Calculated properties

Within r²SCAN+rVV10 on rescaled r²SCAN geometries, Arᵢ in Ru1 Si1 [Pm3̄m] (Ar occupying the site of a dislodged Si atom, at 1 bar Ar partial pressure, if no compound precipitates) (remark: not checked against measurements; the small cell strains the interstitial, raising its energy) is found to have a common logarithm of the equilibrium Ar-to-host atom ratio in solid solution at 100 °C of -188.8, a common logarithm of the equilibrium Ar-to-host atom ratio in solid solution at 400 °C of -107.3 and a common logarithm of the equilibrium Ar-to-host atom ratio in solid solution at 800 °C of -69.5.
Within PBEsol on rescaled RPBE geometries, Ar trapped at a vacancy in Co [Fm-3m] (ferromagnetic, vacancies in equilibrium, under 1 bar of Ar, if no compound forms) (remark: not checked against measurements) is found to have a common logarithm of the equilibrium Ar-to-host atom ratio in solid solution at 100 °C of -107.2, a common logarithm of the equilibrium Ar-to-host atom ratio in solid solution at 400 °C of -62.1 and a common logarithm of the equilibrium Ar-to-host atom ratio in solid solution at 800 °C of -41.2.